r2SCAN meta-GGA predicts that PbCsI2Br in Cmc2_1 has a density of 5.090 g/cm³, a mean distance to the nearest neighbour of 3.274 Å, a lattice constant a of 4.656 Å, a lattice constant b of 15.15 Å, a lattice constant c of 12.47 Å and a mean distance from I to its 2 nearest neighbours of 3.236 Å.
GGA-PBEsol gives P substituting for Se (site 2 of 4) in Hf2SnS2Se4 in P3m1 (1 in 16) a calculated gap between filled and empty levels of 0.000 eV.
GGA-PBEsol predicts that indium substituting for silicon in GeSiO4 in I-4 (doped with 20% indium) has a net spin moment of the cell of 1 μB and a largest spin moment on one atom of 0.146 μB.
OFR2 gives a neutral missing gold atom in AlAuNiZr in P-6m2 (32-atom supercell, elemental reference states) (remark: doubtful: it includes the strain energy of another functional's geometry) a formation energy of 2.20 eV.
HSE06 hybrid DFT predicts that phosphorus substituting for arsenic in monazite-type LaAsO4 in P2_1/c (1/4 substitution) has a substitution energy of -4.05 eV.
HSE06+D3 gives a two-dimensional structure of VMgI4 in P2/m (thickness of 2 layers) a calculated band gap of 3.55 eV.
GGA-PBEsol gives the (11-20) surface of CaAgF3 in R3c (11.9 Å film) an ionization potential of 5.80 eV.
HSE06 hybrid DFT gives a neutral O interstitial in Ru3CuAl4 in P4/mmm (32-atom cell, from the pure elements) (remark: doubtful: it includes the strain energy of another functional's geometry) a formation energy of -0.93 eV.
SG4 gives Ga3Ag2Y2 in C2/m a volume of 19.6 Å³ per atom.
GGA-PBEsol gives gadolinium substituting for barium in cubic SnBaO3 in Pm-3m (doped with 7.14% gadolinium) (remark: doubtful) a net spin moment of the cell of 6.999 μB and a largest spin moment on one atom of 6.897 μB.
HSE06+D3 predicts that ZrHfSe6 in P-1 has a calculated band gap of 1.14 eV.
HSE06 hybrid DFT predicts that phosphorus substituting for oxygen (3-fold site) in RbH3O2 in Cc (1/12 substitution) has a substitution energy of 4.91 eV.
r2SCAN meta-GGA predicts that the (101) W2B surface in I4/mcm (5.4 Å thick layer) has a surface energy of 3.50 J/m².
r2SCAN meta-GGA predicts that CuAg3Co2 in P3m1 has a density of states within about 0.2 eV of the Fermi level of 0.432 states/eV per atom, a spin polarisation near the Fermi level of -36.95 %, a shear modulus (Hill average) of 43.38 GPa, a Young's modulus (Hill average) of 117.3 GPa, an elastic constant C11 of 221.8 GPa and an elastic constant C12 of 125.7 GPa.
HISS gives the (100) Zn2Rh2Ba surface in I4/mmm (6.7 Å thick layer) a work function of 3.44 eV.
HSE06 hybrid DFT predicts that the (010) surface of PtNi5Al6 in Cmmm (18.5 Å film) has a density of states within about 0.2 eV of the Fermi level of 0.316 states/eV per atom.